## CoCu (P-6m2, #187), -1.6% isotropic strain within the (11-20) plane
GGA-PBEsol results
calculated band gap: 0.00 eV

## Ti6CN5 (C2/m, #12)
PET-OMAD-S (machine-learned potential) results
formation energy: -1.82 eV/atom

## Ge3Si3N8 (R3, #146), -1% isotropic strain within the (0001) plane
GGA-PBE results
mean in-plane stress, positive in tension: -5.070 GPa

## Ga2Al2SbAs3 (Amm2, #38), ε_[010] = -0.75%, uniaxial
r²SCAN results
calculated band gap: 0.70 eV